{"formula": "HfPdGe", "sg": "P21/m, No. 11", "xc": "DFT (r2SCAN)", "first-neighbor distance r(Pd–Ge) [Å]": 2.50, "first-neighbor distance r(Hf–Ge) [Å]": 2.74}
{"formula": "RbMg2Cd2As3", "sg": "R-3m, No. 166", "xc": "r2SCAN+rVV10", "first-neighbor distance r(Mg–As) [Å]": 2.59, "first-neighbor distance r(Cd–As) [Å]": 2.63, "first-neighbor distance r(Rb–As) [Å]": 3.51}
{"formula": "EuHPO4", "sg": "P21/c, No. 14", "xc": "DFT (r2SCAN)", "first-neighbor distance r(H–O) [Å]": 0.98, "first-neighbor distance r(P–O) [Å]": 1.52, "first-neighbor distance r(Eu–O) [Å]": 2.49}
{"formula": "Na2AcPaSe4", "sg": "P2/m, No. 10", "xc": "r2SCAN+rVV10", "first-neighbor distance r(Pa–Se) [Å]": 2.95, "first-neighbor distance r(Na–Se) [Å]": 2.99, "first-neighbor distance r(Ac–Se) [Å]": 3.08}
{"formula": "Cd3ZnCl8", "sg": "R-3m, No. 166", "xc": "r2SCAN+rVV10", "first-neighbor distance r(Zn–Cl) [Å]": 2.49, "first-neighbor distance r(Cd–Cl) [Å]": 2.61}
{"formula": "Zr5Bi3P", "sg": "P63/mcm", "xc": "DFT (r2SCAN)", "first-neighbor distance r(Zr–P) [Å]": 2.61, "first-neighbor distance r(Zr–Bi) [Å]": 3.02}
{"formula": "CrPd4Au3", "sg": "Pmma", "xc": "DFT (r2SCAN)", "first-neighbor distance r(Cr–Pd) [Å]": 2.77, "first-neighbor distance r(Pd–Au) [Å]": 2.78}
{"formula": "Ba2SnSbO6", "sg": "Fm-3m, No. 225", "xc": "DFT (r2SCAN)", "first-neighbor distance r(Sb–O) [Å]": 2.08, "first-neighbor distance r(Sn–O) [Å]": 2.11, "first-neighbor distance r(Ba–O) [Å]": 2.96}
{"formula": "Y4AuTe", "sg": "Pnma, No. 62", "xc": "DFT (r2SCAN)", "first-neighbor distance r(Y–Au) [Å]": 2.93, "first-neighbor distance r(Y–Te) [Å]": 3.17}
{"formula": "Y(OH)2Br", "sg": "P21/m, No. 11", "xc": "r2SCAN+rVV10", "first-neighbor distance r(O–H) [Å]": 0.97, "first-neighbor distance r(Y–O) [Å]": 2.32, "first-neighbor distance r(H–Br) [Å]": 2.59}
{"formula": "Pt4CuSn", "sg": "C2/m, No. 12", "xc": "DFT (r2SCAN)", "first-neighbor distance r(Pt–Cu) [Å]": 2.68, "first-neighbor distance r(Pt–Sn) [Å]": 2.70}
{"formula": "C8H7Br3N2O3", "sg": "P-1", "xc": "r2SCAN+rVV10", "first-neighbor distance r(C–Br) [Å]": 1.86}